DFT results

Task: estimate the r2SCAN+U result for the (0 1 -1) facet of triclinic Cs<sub>2</sub>Ni(NO<sub>3</sub>)<sub>4</sub> (P-1) (O-terminated, with O and 2 Cs beneath, from the bulk band edges).
Answer: EA 2.48 eV

Q: What does HSE06 give for the (11-20) facet of rhombohedral magnesium hafnate (MgHfO<sub>3</sub>) (R3c) (terminated by half a layer of O, with O, half a layer of O and Mg<sub>2</sub>Hf<sub>2</sub> beneath, from the bulk band edges)?
A: The EA is 1.33 eV.

Q: What does HSE06 give for the (02-21) facet of rhombohedral Sr<sub>4</sub>SnO<sub>6</sub> (R-3c) (O-terminated, with Sr<sub>2</sub>O (out of Sr<sub>2</sub>O<sub>2</sub>) and O beneath, from the bulk band edges)?
A: The EA is 0.77 eV.

Q: What does HSE06 give for the (010) surface of MgS2O7 (P-1) (ending in half a plane of Mg over O, from the bulk band edges)?
A: The EA is 2.15 eV.

Task: estimate the r2SCAN result for the (1 0 1) facet of tetragonal RbNa<sub>2</sub>NiO<sub>2</sub> (I4/mmm) (terminated by half a layer of Rb, with Na beneath, from the bulk band edges) (remark: The ionisation energy lies outside the usual range, so it may be wrong).
Answer: EA 0.19 eV

Task: estimate the r2SCAN result for the (0 0 1) facet of orthorhombic Cd<sub>2</sub>GeAs<sub>4</sub> (Pnma) (terminated by 2 As, with 2 Cd beneath, from the bulk band edges).
Answer: EA 4.26 eV

Task: estimate the HSE06 result for the (0 0 1) facet of orthorhombic Sr<sub>3</sub>CaCu<sub>4</sub>O<sub>8</sub> (Pmmm) (SrO-terminated, with CuO and CaO beneath, from the bulk band edges).
Answer: EA 1.71 eV

Task: estimate the HSE06 result for the (0 1 0) facet of monoclinic sodium tetrahydroxozincate (Na<sub>2</sub>Zn(OH)<sub>4</sub>) (P2<sub>1</sub>/c) (H-terminated, with Na, H (out of OH<sub>2</sub>), O, OH (out of OH<sub>2</sub>) and OH beneath, from the bulk band edges).
Answer: EA 0.50 eV

Q: What does HSE06 give for the (110) surface of Cu2ZnSiSeS3 (Cm) (ending in half a plane of Zn over S, from the bulk band edges)?
A: The EA is 3.61 eV.

Q: What does r2SCAN give for the (1 0 0) facet of tetragonal aluminum vanadate (AlVO<sub>4</sub>) (I-4) (terminated by half a layer of O, with O beneath, from the bulk band edges)?
A: The EA is 5.06 eV.

Q: What does r2SCAN+rVV10 give for the (1 0 0) facet of cubic Cs<sub>3</sub>SbS<sub>3</sub> (P2<sub>1</sub>3) (S-terminated, with 2 Cs beneath, from the bulk band edges)?
A: The EA is 0.92 eV.

Q: What does HSE06 give for the (0001) facet of α-quartz silica (P3<sub>2</sub>21) (O-terminated, with Si beneath, from the bulk band edges)?
A: The EA is 3.60 eV.
As measured, SiO2 (phase not stated) has an electron affinity of 0.9 eV.

Task: estimate the HSE06 result for the (0 0 1) facet of monoclinic CoSF (P2/m) (terminated by half a layer of F, with half a layer of Co, half a layer of F and S beneath, from the bulk band edges).
Answer: EA 4.35 eV

Q: What does HSE06 give for a (001) slab of Ge1 K1 S4 Y1 (#4) (top layer K, then S, from the bulk band edges)?
A: The EA is 1.27 eV.

Task: estimate the r2SCAN result for the (0 0 1) facet of tetragonal CuZn<sub>2</sub>AlSe<sub>4</sub> (I-42m) (terminated by half a layer of Zn, with 2 Se beneath, from the bulk band edges).
Answer: EA 3.62 eV

Q: What does r2SCAN+U give for the (1 1 0) facet of tetragonal CrTiTaO<sub>6</sub> (P4<sub>2</sub>nm) (terminated by 3 O, with Cr<sub>2</sub>Ti<sub>2</sub>Ta<sub>2</sub>O<sub>6</sub> beneath, from the bulk band edges)?
A: The EA is 4.96 eV.

Task: estimate the r2SCAN result for the (10-10) surface of Sc2AlF9 (P-3m1) (ending in half a plane of F over AlF, from the bulk band edges).
Answer: EA 4.42 eV

Q: What does HSE06 give for the (100) surface of La2CuSbS5 (Ima2) (ending in half a plane of S over LaSbS, from the bulk band edges)?
A: The EA is 3.68 eV.

Q: What does r2SCAN+rVV10 give for the (1 0 0) facet of orthorhombic BaSrMgSbP (Cmc2<sub>1</sub>) (BaSrMgSbP-terminated, with BaSrMgSbP beneath, from the bulk band edges)?
A: The EA is 2.47 eV.

Q: What does r2SCAN give for the (0 1 0) facet of orthorhombic NaGe<sub>3</sub>P<sub>3</sub> (Pmc2<sub>1</sub>) (NaP-terminated, with Ge beneath, from the bulk band edges)?
A: The EA is 3.25 eV.

Q: What does r2SCAN+rVV10 give for the (01-18) facet of rhombohedral ordered Mg<sub>0.5</sub>Hg<sub>0.5</sub>Se (R3m) (terminated by HgSe (out of MgHgSe<sub>2</sub>), with MgHgSe<sub>2</sub> beneath, from the bulk band edges)?
A: The EA is 5.36 eV.

Task: estimate the r2SCAN+rVV10 result for the (1 1 -1) facet of monoclinic AgCuIn<sub>2</sub>Te<sub>2</sub>Se<sub>2</sub> (C2) (Ag-terminated, with Te beneath, from the bulk band edges).
Answer: EA 4.81 eV

Q: What does r2SCAN+rVV10 give for the (01-120) facet of rhombohedral HgIn<sub>4</sub>P<sub>4</sub>S (R3m) (Hg-terminated, with In<sub>4</sub>P<sub>4</sub>S beneath, from the bulk band edges)?
A: The EA is 4.57 eV.

Q: What does HSE06 give for the (0 1 0) facet of monoclinic Ca<sub>3</sub>La<sub>2</sub>Si<sub>4</sub> (P2<sub>1</sub>/c) (CaLa-terminated, with Si beneath, from the bulk band edges)?
A: The EA is 2.22 eV.

Task: estimate the r2SCAN result for the (1 0 0) facet of tetragonal SrZnAsF (P4/nmm) (SrZnAsF-terminated, with SrZnAsF beneath, from the bulk band edges).
Answer: EA 2.64 eV

Task: estimate the HSE06 result for the (2 1 0) facet of orthorhombic Gd<sub>2</sub>TiO<sub>5</sub> (Pnma) (terminated by 3 O, with O beneath, from the bulk band edges).
Answer: EA 2.05 eV

Q: What does HSE06 give for the (1 0 2) facet of tetragonal ordered Mg<sub>0.25</sub>Zn<sub>0.75</sub>Se (I-42m) (MgZn<sub>3</sub>Se<sub>4</sub>-terminated, with MgZn<sub>3</sub>Se<sub>4</sub> beneath, from the bulk band edges)?
A: The EA is 3.78 eV.

Task: estimate the r2SCAN+U result for the (1 0 0) facet of cubic double perovskite Sr<sub>2</sub>CrTaO<sub>6</sub> (Sr<sub>2</sub>O<sub>2</sub>-terminated, with CrTaO<sub>4</sub> beneath, from the bulk band edges).
Answer: EA 0.79 eV

Q: What does r2SCAN+rVV10 give for the (1 0 0) facet of tetragonal ordered InAs<sub>0.5</sub>P<sub>0.5</sub> (P-4m2) (InP-terminated, with InAs beneath, from the bulk band edges)?
A: The EA is 4.65 eV.

Q: What does r2SCAN give for the (1 1 0) facet of tetragonal silver indium sulfide (AgInS<sub>2</sub>-terminated, with AgInS<sub>2</sub> beneath, from the bulk band edges)?
A: The EA is 5.09 eV.

Task: estimate the r2SCAN result for the (0 0 1) facet of orthorhombic iron disilicide (FeSi<sub>2</sub>) (Cmce) (Fe-terminated, with 2 Si beneath, from the bulk band edges).
Answer: EA 4.08 eV

Q: What does r2SCAN give for the (1 0 1) facet of orthorhombic LiSr<sub>2</sub>NH<sub>2</sub> (Pnma) (SrH-terminated, with H beneath, from the bulk band edges)?
A: The EA is 0.95 eV.